Calculated properties

* cubic Al(111)/orthorhombic RuSb2(101) interface, lattice match 2: r2SCAN+rVV10 (remark: this method failed a lab check: work of separation) ideal work of separation (W_sep) 2.00 J m⁻²
* Fm-3m YSb(100) on I41/amd HfSiO4(110): r2SCAN+rVV10 (remark: this method failed a lab check: work of separation) ideal work of separation (W_sep) 0.765 J m⁻²
* cubic BaO(100)/cubic VFeSb(110) interface: r2SCAN+rVV10 ideal work of separation (W_sep) 1.21 J m⁻², shortest film–substrate distance 1.76 angstrom, interface dipole potential step ΔV -2.95 eV
* cubic Ar(110)/orthorhombic CaNb2O6(010) interface: r2SCAN+rVV10 ideal work of separation (W_sep) 0.110 J m⁻², shortest film–substrate distance 3.17 angstrom, interface dipole potential step ΔV -0.269 eV